{"compound": "Ba4BiI5", "space_group": "Immm", "system": "neutral I vacancy (4-fold site), 30-atom cell", "method": "DFT (r2SCAN)", "net μ_spin per cell [μB]": 1, "max. atomic spin moment ms [μB]": 0.040}
{"compound": "Ca₂GaPd₂", "space_group": "C2/c", "system": "(100) facet, 4.8 Å thick", "method": "rev-vdW-DF2", "remark": "doubtful", "density of states N(E) averaged over approximately EF ± 0.2 eV [states/eV per atom]": 0.572}